{"formula": "cubic BaB6", "sg": "Pm-3m, no. 221", "xc": "DFT (r2SCAN)", "theoretical E_LUMO − E_HOMO [eV]": 0.021}
{"formula": "trigonal Si3Ge2Sn", "sg": "P3m1, no. 156", "case": "lead replacing tin (next to 3 Ge and 1 Si), 16.7% Pb-doped", "xc": "optB88-vdW", "theoretical E_LUMO − E_HOMO [eV]": 0.000}
{"formula": "Cd2GaTaP4", "sg": "Pmm2", "xc": "RPBE", "theoretical E_LUMO − E_HOMO [eV]": 0.180}
{"formula": "chalcopyrite AgGaSe2", "case": "zinc replacing silver, 1 in every 8 substituted", "xc": "DFT-PBE", "theoretical E_LUMO − E_HOMO [eV]": 0.000}
{"formula": "trigonal LaY2N3", "sg": "P-3m1, no. 164", "case": "carbon replacing nitrogen (next to 3 La and 3 Y), 1 in every 12 substituted", "xc": "DFT-PBEsol", "theoretical E_LUMO − E_HOMO [eV]": 0.000}
{"formula": "rhombohedral LiGaTe2", "sg": "R3m, no. 160", "case": "mercury replacing lithium, 25% Hg-doped", "xc": "r2SCAN+rVV10", "theoretical E_LUMO − E_HOMO [eV]": 0.000}
{"formula": "rhombohedral SnSb2Se2Te2", "sg": "R3m, no. 160", "case": "indium replacing tin, 1 in every 4 substituted", "xc": "vdW-DF-C09", "theoretical E_LUMO − E_HOMO [eV]": 0.000}
{"formula": "monoclinic In2Ga3AlSbAs5", "sg": "Cm, no. 8", "case": "germanium replacing indium (next to 2 As and 2 Sb), 1 in every 6 substituted", "xc": "DFT-PBEsol", "theoretical E_LUMO − E_HOMO [eV]": 0.000}
{"formula": "KCd4P3", "sg": "R-3m", "case": "neutral P-on-Cd antisite (3-fold site), under -3% of biaxial strain in the (0001) plane, 32-atom cell", "xc": "r2SCAN+D3(BJ)", "remark": "doubtful: the moment doesn't fit the electron count, so bands are partly filled on this k-mesh", "theoretical E_LUMO − E_HOMO [eV]": 0.000}
{"formula": "hexagonal LiBaBi", "sg": "P-62m, no. 189", "case": "cadmium replacing lithium, 11.1% Cd-doped", "xc": "DFT-PBEsol", "theoretical E_LUMO − E_HOMO [eV]": 0.000}
{"formula": "rhombohedral Cd2GeSiO6", "sg": "R3, no. 146", "case": "bismuth replacing silicon, 1 in every 4 substituted", "xc": "DFT (LDA)", "theoretical E_LUMO − E_HOMO [eV]": 0.000}
{"formula": "laitakarite (Bi4Se3)", "sg": "R-3m", "case": "neutral Bi-on-Se antisite (6-fold site), 28-atom cell", "xc": "PBE+D3", "theoretical E_LUMO − E_HOMO [eV]": 0.000}
{"formula": "2H-SiC", "sg": "P63mc", "case": "neutral C interstitial, 36-atom cell", "xc": "hybrid DFT (HSE06)", "theoretical E_LUMO − E_HOMO [eV]": 0.902, "total magnetization of the cell [Bohr magnetons]": 1.998, "maximum local spin moment [Bohr magnetons]": 0.360}
{"formula": "trigonal Mo2SSe2Te", "sg": "P3m1, no. 156", "case": "at a (0001) biaxial strain of +1.6%", "xc": "DFT (LDA)", "theoretical E_LUMO − E_HOMO [eV]": 0.028}
{"formula": "rhombohedral MgZn2O3", "sg": "R3, no. 146", "case": "copper replacing zinc (site 2 of 2), 1 in every 8 substituted", "xc": "HSEsol", "theoretical E_LUMO − E_HOMO [eV]": 2.787, "total magnetization of the cell [Bohr magnetons]": 1, "maximum local spin moment [Bohr magnetons]": 0.776}
{"formula": "monoclinic Ge2STe", "sg": "Pm, no. 6", "case": "antimony replacing tellurium, 25% Sb-doped", "xc": "DFT (LDA)", "theoretical E_LUMO − E_HOMO [eV]": 0.000}
{"formula": "trigonal WMoS2Te2", "sg": "P3m1, no. 156", "case": "neutral vacancy on the sulfur sublattice (next to 3 Mo), simulation box of 24 atoms", "xc": "DFT (LDA)", "theoretical E_LUMO − E_HOMO [eV]": 0.000}
{"formula": "trigonal Sn2SiGe3", "sg": "P3m1, no. 156", "xc": "RPBE", "theoretical E_LUMO − E_HOMO [eV]": 0.000}
{"formula": "tetragonal MgFe2O4", "sg": "I4_1/amd, no. 141", "case": "neutral iron-on-magnesium antisite defect, simulation box of 28 atoms", "xc": "DFT-PBEsol", "remark": "doubtful: the moment doesn't fit the electron count, so bands are partly filled on this k-mesh", "theoretical E_LUMO − E_HOMO [eV]": 0.000}
{"formula": "monoclinic In2Ga3PAs4", "sg": "Cm, no. 8", "case": "silicon replacing gallium (site 2 of 3), 1 in every 9 substituted", "xc": "DFT-PBEsol", "theoretical E_LUMO − E_HOMO [eV]": 0.000}
{"formula": "hexagonal InGaSeTe", "sg": "P-6m2, no. 187", "case": "tin replacing gallium, -0.5% biaxial strain in the (0001) plane (indexed on the ordered cell), 1 in 8", "xc": "PBE0", "theoretical E_LUMO − E_HOMO [eV]": 0.000}
{"formula": "trigonal Ge3Si", "sg": "P3m1, no. 156", "case": "neutral vacancy on the silicon sublattice, simulation box of 36 atoms", "xc": "DFT (r2SCAN)", "theoretical E_LUMO − E_HOMO [eV]": 0.000}
{"formula": "cubic Ga4PN3", "sg": "P-43m, no. 215", "case": "neutral vacancy on the phosphorus sublattice, simulation box of 64 atoms", "xc": "rev-vdW-DF2", "theoretical E_LUMO − E_HOMO [eV]": 0.000}
{"formula": "hexagonal Ge2Sb2Te5", "sg": "P-3m1", "case": "neutral Ge-on-Sb antisite, 36-atom cell", "xc": "rev-vdW-DF2", "theoretical E_LUMO − E_HOMO [eV]": 0.000}
{"formula": "orthorhombic Ti2SO", "sg": "Imm2, no. 44", "case": "neutral vacancy on the oxygen sublattice, simulation box of 32 atoms", "xc": "DFT-PBEsol", "theoretical E_LUMO − E_HOMO [eV]": 0.107}
{"formula": "monoclinic InGa5As6", "sg": "Pm, no. 6", "case": "tin replacing arsenic (site 3 of 6), 16.7% Sn-doped", "xc": "DFT-PBE", "theoretical E_LUMO − E_HOMO [eV]": 0.000}
{"formula": "nitratine (NaNO3)", "sg": "R-3c", "case": "Hg substituting for Na, 1 in 8", "xc": "DFT-PBE", "theoretical E_LUMO − E_HOMO [eV]": 0.223}
{"formula": "shandite (Ni3Pb2S2)", "case": "phosphorus replacing sulfur, 25% P-doped", "xc": "SCAN", "theoretical E_LUMO − E_HOMO [eV]": 0.000}
{"formula": "cubic SiGe7", "sg": "P-43m, no. 215", "case": "aluminum replacing silicon, 1 in every 4 substituted", "xc": "DFT-PBE", "theoretical E_LUMO − E_HOMO [eV]": 0.000}
{"formula": "orthorhombic SnSi3Ge4", "sg": "Amm2, no. 38", "case": "bismuth replacing germanium (next to 4 Si), biaxial ε_∥ = -2.4% in (010) ({110} in cubic indices), 25% Bi", "xc": "DFT-PBE", "theoretical E_LUMO − E_HOMO [eV]": 0.000}
{"formula": "Cd3Hg3S3Te2Se", "sg": "P31m", "case": "Al substituting for Hg, 1 in 9", "xc": "DFT-PBE", "theoretical E_LUMO − E_HOMO [eV]": 0.000}
{"formula": "monoclinic GeSi5", "sg": "P2/m, no. 10", "case": "boron replacing silicon (site 5 of 5), 10% B-doped", "xc": "GFN1-xTB (tight binding)", "theoretical E_LUMO − E_HOMO [eV]": 0.000}